At the OFR2 level, Y<sub>2</sub>Ni<sub>3</sub> [Cmce, no. 64] shows a calculated energy gap of 0.00 eV.

At the optPBE-vdW level, HfPdAg [I4mm] (-0.5% uniaxial strain along [110]) shows a calculated energy gap of 0.00 eV.

At the r2SCANh level, CdHg4SeTe4 [Imm2] shows a calculated energy gap of 0.15 eV.

At the HISS level, Mn<sub>3</sub>Fe<sub>2</sub>Pt [P3m1, no. 156] (remark: not the ground state) shows a calculated energy gap of 0.00 eV.

At the hybrid DFT (HSE06) level, Ca6Cd2N [Fm-3m] (-0.5% biaxial strain in the (111) plane) shows a calculated energy gap of 0.00 eV.

According to B3LYP, CSe2 [P42/mnm] has a calculated energy gap of 3.32 eV.

At the TASK level, GaAl3P2As2 [Amm2] shows a calculated energy gap of 2.13 eV.

At the DFT (LDA) level, Ba<sub>2</sub>Ir<sub>2</sub>Al<sub>7</sub>Cd [P2/m, no. 10] shows a calculated energy gap of 0.00 eV.